Calculated properties

Task: estimate the r2SCAN result for orthorhombic SrPF (No. 63).
Answer: interband part of Im ε(ω) at a photon energy of 0.5 eV 36, interband part of Im ε(ω) at a photon energy of 0.75 eV 6.4, interband part of Im ε(ω) at a photon energy of 1 eV 2.2, interband part of Im ε(ω) at a photon energy of 1.25 eV 1.0, interband part of Im ε(ω) at a photon energy of 1.5 eV 0.55 and interband part of Im ε(ω) at a photon energy of 2 eV 0.22

Task: estimate the r2SCAN result for cubic TiNiPdIn (No. 216).
Answer: interband part of Im ε(ω) at a photon energy of 3 eV 20 and interband part of Im ε(ω) at a photon energy of 5 eV 11